PBE0@PBE gives palmierite-type Sr3P2O8 ((0001) biaxial strain, ε = -0.8%) a calculated Eg^dir of 8.765 eV.
HSE06@PBE gives hexagonal Ge2Bi2Te5 (-1.5% (0001) biaxial strain, out-of-plane dimension fixed) a calculated Eg^dir of 0.922 eV.
GW (G0W0 from PBE) gives YSi2NbO8 (I-4) a calculated Eg^dir of 4.511 eV.
PBEsol gives zinc blende Si0.5Ge0.5 a calculated Eg^dir of 1.318 eV.